Computed values

P6/mmm TaB2(10-12) on Pm-3m KZnF3(100) by r2SCAN+rVV10 (remark: this method failed a lab check: work of separation) -> work of separation (WoS) 1.79 J/m^2
Au(111) [Fm-3m] on HfTe3(101) [P21/m], fit 3 by r2SCAN+rVV10 -> work of separation (WoS) 0.981 J/m^2, shortest distance across the interface 2.67 Å, contact potential Vc 0.485 eV
In(110) [I4/mmm] on La2BiO2(101) [I4/mmm], fit 4 by r2SCAN+rVV10 -> work of separation (WoS) 0.875 J/m^2, shortest distance across the interface 2.27 Å, contact potential Vc 0.934 eV
MgB2(0001) [P6/mmm] on Na2O(111) [Fm-3m] by r2SCAN+rVV10 (remark: this method failed a lab check: work of separation) -> work of separation (WoS) 0.706 J/m^2
CuSe2(010) [Pnnm] on NiSi(111) [Pnma] by r2SCAN+rVV10 -> work of separation (WoS) 1.84 J/m^2, shortest distance across the interface 2.33 Å, contact potential Vc 0.713 eV
Pnma NiSi(111) on I41/amd Mo2N(001) by r2SCAN+rVV10 -> work of separation (WoS) 3.27 J/m^2, shortest distance across the interface 1.94 Å, contact potential Vc 0.703 eV
HfB2(10-11) [P6/mmm] on BaAl2O4(0001) [P6322] by r2SCAN+rVV10 (remark: this method failed a lab check: work of separation) -> work of separation (WoS) 1.99 J/m^2
MoTe2(0001) [P63/mmc] on WS2(0001) [P63/mmc] by r2SCAN+rVV10 -> work of separation (WoS) 0.303 J/m^2, shortest distance across the interface 3.67 Å, interface dipole potential step ΔV -0.0566 eV
YF3(111) [Pnma] on InSb(110) [F-43m] by r2SCAN+rVV10 -> work of separation (WoS) 0.547 J/m^2, shortest distance across the interface 2.25 Å, interface dipole potential step ΔV -0.641 eV
ZnSe(111)A [F-43m] on SrUO4(01-12) [R-3m] by r2SCAN+rVV10 -> work of separation (WoS) 0.938 J/m^2, shortest distance across the interface 2.01 Å, interface dipole potential step ΔV 0.763 eV
Na(111) [Im-3m] on Ru5Si3(100) [Pbam], fit 3 by r2SCAN+rVV10 -> work of separation (WoS) 1.65 J/m^2, shortest distance across the interface 2.77 Å, contact potential Vc -1.98 eV
Co(100) [Fm-3m] on Th(100) [Fm-3m] by r2SCAN+rVV10 -> work of separation (WoS) 3.30 J/m^2, shortest distance across the interface 2.81 Å, contact potential Vc 0.890 eV
PrPt2(100) [Fd-3m] on Cu(100) [Fm-3m], fit 2 by r2SCAN+rVV10 -> work of separation (WoS) 2.84 J/m^2, shortest distance across the interface 2.48 Å, contact potential Vc -0.315 eV
Pd(100) [Fm-3m] on HfSiO4(110) [I41/amd] by r2SCAN+rVV10 (remark: this method failed a lab check: work of separation) -> work of separation (WoS) 1.07 J/m^2
Fm-3m Cu(100) on Pnma Ca2Si(001) by r2SCAN+rVV10 (remark: this method failed a lab check: work of separation) -> work of separation (WoS) 1.98 J/m^2
ThO2(110) [Fm-3m] on CaF2(110) [Fm-3m], fit 2 by r2SCAN+rVV10 -> work of separation (WoS) 2.19 J/m^2, shortest distance across the interface 2.38 Å, interface dipole potential step ΔV -0.327 eV
TaC(100) [Fm-3m] on InGaZnO4(11-20) [R3m] by r2SCAN+rVV10 (remark: this method failed a lab check: work of separation) -> work of separation (WoS) 1.81 J/m^2
Fm-3m ZrN(100) on Pm-3m CoAl(100), fit 2 by r2SCAN+rVV10 -> work of separation (WoS) 3.55 J/m^2, shortest distance across the interface 1.98 Å, contact potential Vc -2.13 eV
BaF2(110) [Fm-3m] on Cs2GeF6(110) [Fm-3m] by r2SCAN+rVV10 -> work of separation (WoS) 0.372 J/m^2, shortest distance across the interface 2.66 Å, interface dipole potential step ΔV -0.931 eV
Im-3m W(110) on Fm-3m ThO2(111), fit 2 by r2SCAN+rVV10 (remark: this method failed a lab check: work of separation) -> work of separation (WoS) 1.48 J/m^2
MnCoTe4 bilayer by r2SCAN+rVV10 (remark: this method failed a lab check: work of separation) -> reversible work of separation per unit interface area 0.500 J/m^2
TeO3(11-20) [R-3c] on AgGaTe2(110) [I-42d] by r2SCAN+rVV10 -> work of separation (WoS) 1.74 J/m^2, shortest distance across the interface 1.85 Å, interface dipole potential step ΔV 1.16 eV
LaRh2(110) [Fd-3m] on MgO(100) [Fm-3m] by r2SCAN+rVV10 (remark: this method failed a lab check: work of separation) -> work of separation (WoS) 1.17 J/m^2
Pb(111) [Fm-3m] on CaZn2P2(0001) [P-3m1] by r2SCAN+rVV10 (remark: this method failed a lab check: work of separation) -> work of separation (WoS) 0.715 J/m^2
LaN(100) [Fm-3m] on BaO2(001) [I4/mmm] by r2SCAN+rVV10 -> work of separation (WoS) 1.19 J/m^2, shortest distance across the interface 2.44 Å, interface dipole potential step ΔV 0.180 eV
Fm-3m CoSi2(110) on Cc Cu2GeSe3(010) by r2SCAN+rVV10 (remark: this method failed a lab check: work of separation) -> work of separation (WoS) 1.90 J/m^2
TaMoN(001) [P4/nmm] on Au(100) [Fm-3m] by r2SCAN+rVV10 -> work of separation (WoS) 1.81 J/m^2, shortest distance across the interface 2.49 Å, contact potential Vc -2.38 eV
P6/mmm NbAu2(10-11) on Im-3m Li(110) by r2SCAN+rVV10 -> work of separation (WoS) 2.54 J/m^2, shortest distance across the interface 2.51 Å, contact potential Vc 1.53 eV
Fm-3m VH2(111) on Pm-3m NiAl(111) by r2SCAN+rVV10 -> work of separation (WoS) 2.47 J/m^2, shortest distance across the interface 1.58 Å, contact potential Vc 0.112 eV
HfN(100) [Fm-3m] on Ca3PN(110) [Pm-3m] by r2SCAN+rVV10 (remark: this method failed a lab check: work of separation) -> work of separation (WoS) 0.902 J/m^2
MgSe(100) [Fm-3m] on CdCN2(01-12) [R-3m], fit 2 by r2SCAN+rVV10 -> work of separation (WoS) 0.612 J/m^2, shortest distance across the interface 2.12 Å, interface dipole potential step ΔV 0.580 eV
R32 Ni3Se2(10-11) on P63/mmc BaAgSb(10-10) by r2SCAN+rVV10 (remark: this method failed a lab check: work of separation) -> work of separation (WoS) 0.777 J/m^2